Simulation summary

Formula, Symmetry, Theory, Result
Hf6MoIn5, Cmmm, r2SCAN, "occupation n_5d per Hf atom 3.1; hafnium 5d band centre (filled states only, Fermi level at zero) -1.84 eV; occupation n_4d per Mo atom 5.3; molybdenum 4d band centre (filled states only, Fermi level at zero) -1.68 eV; occupation n_5s per In atom 1.0; indium 5s band centre (filled states only, Fermi level at zero) -6.37 eV"
Cu6SrGe2, P4/mmm, r2SCAN, formation energy per atom -0.17 eV atom⁻¹
ThSrNa2Cl8, P2/m, r2SCAN, electronic band gap at the r2SCAN level without SOC 4.07 eV
RhAgTl2F6, Fm-3m, r2SCAN, energy above hull (E_hull) 0.0 meV per atom; cohesive energy Ec 3.57 eV atom⁻¹; calculated density 7.47 g cm⁻³; formation energy with SOC -1.760 eV atom⁻¹
GaRh2LaGe, I4mm, r2SCAN, lanthanum electric field gradient (Vzz) -11.7 ×10²¹ V/m²; EFG asymmetry parameter η at the La site 0.00; magnitude of the La quadrupole coupling constant 58.5 MHz; highest NQR transition frequency for La 12.5 MHz; rhodium electric field gradient (Vzz) 0.69 ×10²¹ V/m²; EFG asymmetry parameter η at the Rh site 0.96
Zn6AgNi, P4/mmm, r2SCAN, bulk resistivity times mean free path along the axis where the product is largest 13.0 ×10⁻¹⁶ Ω m²
AuPd4Ti, Cmme, r2SCAN, unscreened Drude plasma frequency ħω_p 2.95 eV; minimum unscreened ħω_p over polarizations 2.11 eV; solar absorptance αs (opaque) 36 %; light transmittance τv of a 10 nm layer 11 %; spectral width of the hyperbolic regime 0.00 eV; average interband contribution to Im(ε) in the 800–2500 nm range 49
Zn7Al, Fm-3m, r2SCAN, formation energy per atom 0.04 eV atom⁻¹